Computed values

aqueous conversion of [Co(H3SiO4)(OH)(H2O)4] (octahedral, quartet, ligand bound by 1 O, protonated at O ×3) to [Co(H3SiO4)(OH)(H2O)2] (tetrahedral, quartet, ligand bound by 1 O, protonated at O ×3), balanced by liquid water; ligand, in any protonation state: silicate; ωB97M-V/SMD//B3LYP-D4 with no outer waters (remark: not checked against measurements); ΔG°(25 °C): 3.1 kJ mol⁻¹
aqueous conversion of [Au(C6H4N3)(H2O)] (linear, singlet, ligand bound by 1 ring N) to [Au(C6H5N3)(OH)] (linear, singlet, ligand bound by 1 ring N, protonated at ring N), balanced by liquid water; ligand, in any protonation state: benzotriazole; LC-ωPBE-D3(BJ)/SMD//B3LYP-D4 with no outer waters (remark: not checked against measurements); ΔG°(25 °C): -4.4 kJ mol⁻¹
aqueous conversion of [Ce(HO2)(H2O)7]³⁺ (distorted capped square antiprismatic, singlet, ligand bound by 1 O and 1 OH, protonated at coordinated O) to [Ce(HO2)(H2O)8]³⁺ (bicapped square antiprismatic, singlet, ligand bound by 1 O and 1 OH, protonated at coordinated O), balanced by liquid water; ligand, in any protonation state: peroxide; ωB97M-V/SMD//B3LYP-D4 with no outer waters (remark: not checked against measurements); ΔG°(25 °C): 18.4 kJ mol⁻¹
aqueous conversion of [Y(C2H3O2)(H2O)6]²⁺ (dodecahedral, singlet, ligand bound by 2 carboxyl O) to [Y(C2H3O2)(H2O)8]²⁺ (capped square antiprismatic, singlet, ligand bound by 1 carboxyl O), balanced by liquid water; ligand, in any protonation state: acetate; ωB97M-V/SMD//B3LYP-D4 with 12 explicit outer waters and a learned potential's vibrations (remark: not checked against measurements; unsure by about 10 kJ/mol); ΔG°(25 °C): 23.0 kJ mol⁻¹
aqueous conversion of [In(C3H5NO2S)(H2O)4]⁺ (distorted octahedral, singlet, ligand bound by 1 amine N and 1 thiol S) to [In(C3H5NO2S)(H2O)3]⁺ (octahedral, singlet, ligand bound by 1 amine N, 1 carboxyl O and 1 thiol S), balanced by liquid water; ligand, in any protonation state: L-cysteinate; LC-ωPBE-D3(BJ)/SMD//B3LYP-D4 with no outer waters (remark: not checked against measurements); ΔG°(25 °C): -14.7 kJ mol⁻¹
aqueous conversion of [In(C2H4N4)(H2O)5]³⁺ (octahedral, singlet, ligand bound by 1 ring N, protonated at ring N) to [In(C2H4N4)(H2O)6]³⁺ (pentagonal bipyramidal, singlet, ligand bound by 1 ring N, protonated at ring N), balanced by liquid water; ligand, in any protonation state: 3-amino-1,2,4-triazole; ωB97M-V/SMD//B3LYP-D4 with no outer waters (remark: not checked against measurements); ΔG°(25 °C): 18.9 kJ mol⁻¹
aqueous conversion of [Zn(C2H3N)(H2O)5]²⁺ (octahedral, singlet, ligand bound by 1 N) to [Zn(C2H3N)(H2O)4]²⁺ (trigonal bipyramidal, singlet, ligand bound by 1 N), balanced by liquid water; ligand, in any protonation state: acetonitrile; r2SCAN-D4/SMD//B3LYP-D4 with no outer waters (remark: not checked against measurements); ΔG°(25 °C): 16.4 kJ mol⁻¹
aqueous conversion of [BF(OH)2] (trigonal planar, singlet) to [BF(OH)2(H2O)] (tetrahedral, singlet), balanced by liquid water; r2SCAN-D4/SMD//B3LYP-D4 with no outer waters (remark: not checked against measurements); ΔG°(25 °C): 23.6 kJ mol⁻¹
the aqueous conversion of [Hf(C2H5O2)(OH)3(H2O)] (distorted octahedral, singlet, ligand bound by 1 alcohol O and 1 alcohol OH, protonated at coordinated alcohol O) to [Hf(C2H6O2)(OH)4(H2O)] (octahedral, singlet, ligand bound by 1 alcohol OH, protonated at alcohol O and coordinated alcohol O), balanced by liquid water; ligand, in any protonation state: ethylene glycol; ωB97M-V/SMD//B3LYP-D4 with no outer waters (remark: not checked against measurements); ΔG°(25 °C): 13.6 kJ mol⁻¹
aqueous conversion of [Sb(C2H3O2)(OH)2(H2O)] (seesaw, singlet, ligand bound by 1 carboxyl O) to [Sb(C2H4O2)(OH)3] (seesaw, singlet, ligand bound by 1 carboxyl O, protonated at carboxyl O), balanced by liquid water; ligand, in any protonation state: acetate; r2SCAN-D4/SMD//B3LYP-D4 with no outer waters (remark: not checked against measurements); ΔG°(25 °C): 2.6 kJ mol⁻¹
the aqueous conversion of [In(NH2OH)3(H2O)3]³⁺ (octahedral, singlet, ligand bound by 3 O on N, protonated at amine N ×3) to [In(NH2OH)3(H2O)4]³⁺ (pentagonal bipyramidal, singlet, ligand bound by 3 O on N, protonated at amine N ×3), balanced by liquid water; ligand, in any protonation state: hydroxylamine; ωB97M-V/SMD//B3LYP-D4 with 12 explicit outer waters and a learned potential's vibrations (remark: not checked against measurements; unsure by about 10 kJ/mol); ΔG°(25 °C): 14.0 kJ mol⁻¹
aqueous conversion of [RuF(OH)5]²⁻ (octahedral, triplet) to [RuF(OH)5]²⁻ (octahedral, singlet); r2SCAN-D4/SMD//B3LYP-D4 with no outer waters (remark: not checked against measurements; a species may have a lower form); ΔG°(25 °C): 75.5 kJ mol⁻¹
aqueous conversion of [Zr(OH)2(H2O)6]²⁺ (dodecahedral, singlet) to [Zr(OH)2(H2O)5]²⁺ (pentagonal bipyramidal, singlet), balanced by liquid water; PBE0-D3(BJ)/SMD//B3LYP-D4 with no outer waters (remark: not checked against measurements); ΔG°(25 °C): -12.3 kJ mol⁻¹
aqueous conversion of [Zn(NO3)(OH)(H2O)3] (distorted octahedral, singlet, ligand bound by 2 O) to [Zn(NO3)(OH)(H2O)2] (tetrahedral, singlet, ligand bound by 1 O), balanced by liquid water; ligand, in any protonation state: nitrate; ωB97M-V/SMD//B3LYP-D4 with no outer waters (remark: not checked against measurements); ΔG°(25 °C): -4.6 kJ mol⁻¹
aqueous conversion of [Cu(C3H2O4)(OH)]²⁻ (T-shaped, singlet, ligand bound by 2 carboxyl O) to [Cu(C3H2O4)(OH)]²⁻ (linear, singlet, ligand bound by 1 carboxyl O), ligand, in any protonation state: malonate; r2SCAN-D4/SMD//B3LYP-D4 with no outer waters (remark: not checked against measurements); ΔG°(25 °C): -7.9 kJ mol⁻¹
aqueous conversion of [Ru(C6H15NO3)(H2O)3]³⁺ (octahedral, doublet, ligand bound by 2 alcohol OH and 1 amine N, protonated at alcohol O and coordinated alcohol O ×2) to [Ru(C6H16NO3)(OH)(H2O)4]³⁺ (octahedral, doublet, ligand bound by 1 alcohol OH, protonated at alcohol O ×2, amine N and coordinated alcohol O), balanced by liquid water; ligand, in any protonation state: triethanolamine; LC-ωPBE-D3(BJ)/SMD//B3LYP-D4 with no outer waters (remark: not checked against measurements); ΔG°(25 °C): 42.2 kJ mol⁻¹
aqueous conversion of [Ba(C2O4)(H2O)8] (tricapped trigonal prismatic, singlet, ligand bound by 1 carboxyl O) to [Ba(C2O4)(H2O)6] (dodecahedral, singlet, ligand bound by 2 carboxyl O), balanced by liquid water; ligand, in any protonation state: oxalate; ωB97M-V/SMD//B3LYP-D4 with no outer waters (remark: not checked against measurements); ΔG°(25 °C): -5.7 kJ mol⁻¹
aqueous conversion of [Y(OH)(H2O)7]²⁺ (dodecahedral, singlet) to [Y(OH)(H2O)5]²⁺ (octahedral, singlet), balanced by liquid water; LC-ωPBE-D3(BJ)/SMD//B3LYP-D4 with no outer waters (remark: not checked against measurements); ΔG°(25 °C): -4.1 kJ mol⁻¹
the aqueous conversion of [NbO(C2O4)(OH)2(H2O)]⁻ (distorted octahedral, singlet, ligand bound by 2 carboxyl O) to [NbO(C2O4)(OH)2]⁻ (square pyramidal, singlet, ligand bound by 2 carboxyl O), balanced by liquid water; ligand, in any protonation state: oxalate; LC-ωPBE-D3(BJ)/SMD//B3LYP-D4 with no outer waters (remark: not checked against measurements); ΔG°(25 °C): 3.0 kJ mol⁻¹
aqueous conversion of [MoO2(C2H3O2)(OH)(H2O)2] (distorted octahedral, singlet, ligand bound by 1 carboxyl O) to [MoO2(C2H3O2)(OH)] (trigonal bipyramidal, singlet, ligand bound by 2 carboxyl O), balanced by liquid water; ligand, in any protonation state: acetate; PBE0-D3(BJ)/SMD//B3LYP-D4 with no outer waters (remark: not checked against measurements); ΔG°(25 °C): -7.2 kJ mol⁻¹
the aqueous conversion of [RuO2F(OH)(H2O)] (trigonal bipyramidal, triplet) to [RuOF(OH)3] (trigonal bipyramidal, singlet), balanced by liquid water; ωB97M-V/SMD//B3LYP-D4 with no outer waters (remark: not checked against measurements); ΔG°(25 °C): -6.4 kJ mol⁻¹
aqueous conversion of [Ce(C5H7O2)(H2O)7]²⁺ (tricapped trigonal prismatic, doublet, ligand bound by 2 carbonyl O) to [Ce(C5H7O2)(H2O)8]²⁺ (bicapped square antiprismatic, doublet, ligand bound by 2 carbonyl O), balanced by liquid water; ligand, in any protonation state: acetylacetonate; ωB97M-V/SMD//B3LYP-D4 with no outer waters (remark: not checked against measurements); ΔG°(25 °C): 29.2 kJ mol⁻¹
the aqueous conversion of [VOCl(OH)(H2O)3]⁺ (distorted octahedral, singlet) to [VOCl(OH)(H2O)2]⁺ (square pyramidal, singlet), balanced by liquid water; PBE0-D3(BJ)/SMD//B3LYP-D4 with no outer waters (remark: not checked against measurements); ΔG°(25 °C): 15.0 kJ mol⁻¹
aqueous conversion of [VO(H2O2)(O2)2]⁻ (roughly pentagonal pyramidal, singlet, ligand bound by 4 O and 1 OH, protonated at O and coordinated O) to [VO(HO2)2(O2)]⁻ (square pyramidal, singlet, ligand bound by 4 O, protonated at O ×2), balanced by liquid water; ligand, in any protonation state: peroxide; LC-ωPBE-D3(BJ)/SMD//B3LYP-D4 with no outer waters (remark: not checked against measurements); ΔG°(25 °C): 2.3 kJ mol⁻¹